Calculated properties

When Rh6Sn5B2 (P-62m) (r2SCAN structure) is calculated with r2SCAN with spin–orbit coupling, the mean Fermi velocity is 5.63 ×10⁵ m/s.
When CsCl-type CaTl (Pm-3m) (r2SCAN structure) is calculated with LAK, the mean Fermi velocity is 11.0 ×10⁵ m/s.
When rubidium hexabromoantimonate(IV) (Fm$\bar{3}$m) (geometry optimized at the r²SCAN level) is calculated with r2SCAN (remark: without dispersion, so weakly bound layers or chains may lie too far apart), the mean Fermi velocity is 2.69 ×10⁵ m/s.
When titanium monosulfide (P$\bar{6}$m2) (geometry optimized at the r²SCAN level) is calculated with HSE06, the mean Fermi velocity is 3.86 ×10⁵ m/s.
We ran r2SCAN with spin–orbit coupling on Pt3Bi2S2 (I213) (r2SCAN structure) and found that its mean Fermi velocity is 5.19 ×10⁵ m/s.
When Nb$_{3}$Bi$_{2}$S$_{6}$ (P6$_{3}$/mcm) (geometry optimized at the r²SCAN level) is calculated with r2SCAN with spin–orbit coupling, the mean Fermi velocity is 3.39 ×10⁵ m/s.
When Ba5Al5Pb (P-6m2) (r2SCAN structure) is calculated with r2SCAN with spin–orbit coupling, the mean Fermi velocity is 4.66 ×10⁵ m/s.
We ran r2SCAN on YCo2B2 (I4/mmm) (r2SCAN structure) and found that its mean Fermi velocity is 5.51 ×10⁵ m/s.